First-principles data

Task: estimate the optB88-vdW result for a sheet of GeSb2S4 (remark: doubtful).
Answer: conduction band minimum below the vacuum level 5.03 eV

Q: What does revTPSS give for orthorhombic Nb2ZrTiO8 (space group Pmm2, orthorhombic) (remark: doubtful)?
A: The density of states N(E) averaged over approximately EF ± 0.4 eV is 0.406 states/eV per atom and the spin polarization ratio near the Fermi energy is 88.81 %.